Calculated properties

Within r2SCAN meta-GGA, monoclinic Pd8Ga2P (space group #12) is found to have a ρλ along the worst axis of 30.0 ×10⁻¹⁶ Ω m².

tetragonal SrLa2GeN (space group #123) was studied in r2SCAN+rVV10, where its elastic constant C11 equals 154 GPa, its elastic constant C12 equals 39.7 GPa, its elastic constant C13 equals 29.4 GPa, its elastic constant C33 equals 126 GPa, its elastic constant C44 equals 37.2 GPa and its elastic constant C66 equals 38.9 GPa.

Within r2SCAN meta-GGA, monoclinic zirconium disulfide (ZrS2) (space group #11) is found to have an average Bader volume of Zr of 12.7 Å^3 and an average Bader volume of S of 24.5 Å^3.

Within r2SCAN+rVV10, RbKP3 (space group Fmmm) is found to have an unsigned quadrupole coupling constant (QCC) of K of 1.98 MHz and a frequency of the uppermost K NQR line of 1.02 MHz.